DFT results

r2SCAN+rVV10 gives neutral Ni on the Si site (site 2 of 2) in Zr$_{2}$NiSi$_{3}$ (Fmmm) (supercell of 24 atoms) a DOS near E$_{F}$ (about ±0.4 eV) of 0.409 states/eV per atom.